Computed values

SiSb2Te4 (space group R-3m), 2D form, thickness 1 layer | r2SCAN+rVV10 | cleavage energy 0.3 J/m²
In2Te5 (space group C2/m), 2D form, 4 layers thick | r2SCAN+D3(BJ)-ATM | cleavage energy 0.3 J/m²